Calculated properties

an O vacancy near the interface of monoclinic ZrO2(001) on amorphous SiO2, 0.5 Å into the monoclinic ZrO2 from interface 2, at a site bonded to 1 Si + 2 Zr | TASK (remark: one site in one model; a nearby site is lower; a lower state of another sort isn't counted; the same calculation in HSE06 missed its lab check) | height of the +2/0 charge-state transition level above the valence band maximum of monoclinic ZrO2 3.74 eV